Compound; Symmetry; Case; Method; Remark; Result
Zr2BiAs; P63/mmc; Cd substituting for Bi, 1 in 8; r2SCAN; -; substitution energy 1.8 eV
La3NiAlS7; P6_3; substitutional Li impurity at the Ni site, 1 of 4 replaced; PBEsol; not the ground state; "net spin moment of the cell 5 μB; largest spin moment on one atom 1.060 μB"
Pd4Te; P-42_1c; (0 0 1) slab, 8.6 Å thin film; vdW-DF2; -; density of states within about 0.2 eV of the Fermi level 0.809 states/eV per atom
Mg4Sc5Al; P4/mmm; -; MACE-MPA-0 (machine-learned potential); -; "shear modulus (Hill average) 32.07 GPa; Young's modulus (Hill average) 80.64 GPa; elastic constant C11 76.41 GPa; elastic constant C12 46.18 GPa; elastic constant C13 46.77 GPa; elastic constant C33 67.45 GPa"